Computed values

Crystal & Case & Functional & Remark & ⁷¹Ga quadrupolar coupling constant C_Q [MHz] & Electric-field-gradient (EFG) asymmetry η \\
\hline
am-InGaZnO₄ & Ga atom (bonded to 4 O at 1.83 to 1.92 Å), non-defective cell, melt-quench realization 2 & r²SCAN & such values missed their lab check; a learned potential made the glass & 28.4 & 0.15 \\